Computed values

gaseous PtCpMe3, name: (cyclopentadienyl)trimethylplatinum / ωB97M-V//ωB97X-D3(BJ) / C 2p share of the orbital emptied by vertical ionization 69 % / Pt 5d share of the orbital emptied by vertical ionization 24 % / root-mean-square radius of the orbital emptied by vertical ionization 2.1 Å